Q: What does RPBE give for Al3PAs2 [I-4m2, tetragonal]?
A: The lowest optical phonon at the zone centre (negative if imaginary) is 94.54 cm⁻¹, the mean electronic relative permittivity is 8.940 and the long-wavelength refractive index (mean over directions) is 2.990.

Task: estimate the PET-MAD-S 1.6 (machine-learned potential) result for ordered AgCl0.5I0.5 [P3m1, trigonal].
Answer: lowest optical phonon at the zone centre (negative if imaginary) 11.97 cm⁻¹

Task: estimate the PBE result for Cd2HgS3 [Imm2, orthorhombic] (-1.5% (001) biaxial strain).
Answer: lowest optical phonon at the zone centre (negative if imaginary) 30.01 cm⁻¹

Q: What does optB88-vdW give for VN [P-6m2] (on the lattice of WN)?
A: The lowest optical phonon at the zone centre (negative if imaginary) is 169.8 cm⁻¹.

Q: What does SevenNet-0 (machine-learned potential) give for ZrSnGe2O8 [Cmmm, orthorhombic]?
A: The lowest optical phonon at the zone centre (negative if imaginary) is 104.8 cm⁻¹.

Task: estimate the SevenNet-0 (machine-learned potential) result for a sheet of ZrPtS4 (+2% uniaxial strain in its plane, at right angles to a shortest lattice vector, other dimensions held).
Answer: lowest optical phonon at the zone centre (negative if imaginary) 35.28 cm⁻¹

Q: What does optB88-vdW give for rutile SnO2 ([001] axis strained uniaxially by +0.8%)?
A: The lowest optical phonon at the zone centre (negative if imaginary) is -74.38 cm⁻¹.

Q: What does rVV10 give for CrBr2 [C2/m, monoclinic] (under 1.5 GPa) (remark: not the ground state)?
A: The lowest optical phonon at the zone centre (negative if imaginary) is 74.73 cm⁻¹.

Q: What does SevenNet-0 (machine-learned potential) give for Ce2NiZrO6 [Fm-3m, cubic]?
A: The lowest optical phonon at the zone centre (negative if imaginary) is -294.8 cm⁻¹.

Task: estimate the r2SCAN result for CuAu-ordered GaSb0.5As0.5 (+1.5% (100) biaxial strain).
Answer: lowest optical phonon at the zone centre (negative if imaginary) 68.04 cm⁻¹

Q: What does PET-OMat-S (machine-learned potential) give for TiPt2PdSi4 [Pm, monoclinic]?
A: The lowest optical phonon at the zone centre (negative if imaginary) is 74.54 cm⁻¹.

Q: What does vdW-DF-cx give for CaCl2-type CaBr2 (-2.4% (100) biaxial strain)?
A: The lowest optical phonon at the zone centre (negative if imaginary) is 31.93 cm⁻¹.

Q: What does MACE-MPA-0 (machine-learned potential) give for InGaB2N4 [Amm2]?
A: The lowest optical phonon at the zone centre (negative if imaginary) is 117.5 cm⁻¹.

Task: estimate the MACE-MPA-0 (machine-learned potential) result for BaSrIrO4 [I4mm, tetragonal].
Answer: lowest optical phonon at the zone centre (negative if imaginary) 78.79 cm⁻¹

Task: estimate the PBE result for anatase-type ZrO2 [I41/amd].
Answer: lowest optical phonon at the zone centre (negative if imaginary) 132.8 cm⁻¹

Q: What does CHGNet 0.3.0 (machine-learned potential) give for ordered Ge0.375Si0.625 [Cmm2, orthorhombic] (under 2 GPa)?
A: The lowest optical phonon at the zone centre (negative if imaginary) is 73.63 cm⁻¹.

Q: What does r2SCAN give for HgZnSSe [P3m1, trigonal]?
A: The lowest optical phonon at the zone centre (negative if imaginary) is 16.96 cm⁻¹.

Task: estimate the PBE result for CaCdF4 [P4/mmm, tetragonal] (remark: doubtful).
Answer: lowest optical phonon at the zone centre (negative if imaginary) 71.88 cm⁻¹

Q: What does PBEsol give for Be2NiCo [Fm-3m]?
A: The lowest optical phonon at the zone centre (negative if imaginary) is 289.2 cm⁻¹.

Task: estimate the PET-OMat-S (machine-learned potential) result for NiCu2Hg [P4/mmm, tetragonal].
Answer: lowest optical phonon at the zone centre (negative if imaginary) 100.5 cm⁻¹

Q: What does PET-OMat-S (machine-learned potential) give for HfSnO4 [Cmmm, orthorhombic] ([001] axis strained uniaxially by -1%)?
A: The lowest optical phonon at the zone centre (negative if imaginary) is 59.50 cm⁻¹.

Task: estimate the SevenNet-0 (machine-learned potential) result for IrZrP2 [P4/nmm, tetragonal].
Answer: lowest optical phonon at the zone centre (negative if imaginary) 47.09 cm⁻¹

Q: What does PBE+D3(BJ) give for As2S3 [R-3m, rhombohedral]?
A: The lowest optical phonon at the zone centre (negative if imaginary) is 73.79 cm⁻¹.

Task: estimate the PBE result for SnF2 [P41212, tetragonal] (+1% (110) biaxial strain).
Answer: lowest optical phonon at the zone centre (negative if imaginary) 28.57 cm⁻¹, mean electronic relative permittivity 3.159 and long-wavelength refractive index (mean over directions) 1.777